Simulation summary

- Co diffusion along the Σ27 (115)[1-10] symmetric tilt grain boundary in fcc Cu: PBEsol (remark: the same calculation in r2SCAN missed its lab check; may depend on the cell's width) cobalt interstitial or interstitialcy migration barrier in the [55-2] direction 0.85 eV